DFT (PBEsol) predicts that BaO6SrTiZr [P4/nmm] has a highest Γ-point phonon frequency of the simulation cell of 815.3 cm-1 and a total-energy difference E − E(ordered F-43m) of -4.141 meV per atom.

PET-OMAD-S+D3(BJ) (machine-learned potential) gives LiNaSe2 [P-3m1] a highest Γ-point phonon frequency of the simulation cell of 295.5 cm-1 and a total-energy difference E − E(ordered P63/mmc) of -0.002 meV per atom.